Computed values

DFT-r2SCAN predicts that a vacancy of O next to a vacancy of Zr in HfZrO4 in Pc (on the O site with 2 Hf + 2 Zr neighbours at a mean 2.19 Å, net spin 0 μB at charge +2 and 1 μB at charge +1, in a metastable form at charge +1) (remark: a lower electronic state was found; one vibration describes it poorly; the carrier changes its orbital on the way; the host also self-traps holes; such barriers missed their lab check, and real ones can be far lower) has a classical barrier for hole capture at charge state +1 (configuration-coordinate diagram) of 0.70 eV.

LAK on r2SCAN geometries predicts that a Ga atom (neighbours O at 1.89, 1.91, 1.94 and 1.99 Å; H at 1.67 Å; nearest metal Ga at 2.88 Å; 1.67 Å from the defect) at interstitial H (charge -1; as H on metal; nearest metals Ga at 1.7 Å, Zn at 1.7 Å, Zn at 2.7 Å, Ga at 3.3 Å and Ga at 3.3 Å) in InGaZnO4 (amorphous) (remark: such values missed their lab check; a learned potential made the glass; usually not the lowest form at this charge; includes a lasting rearrangement of the glass) has a NQCC C_Q for Ga-71 of 17.8 MHz and a ηQ of 0.38.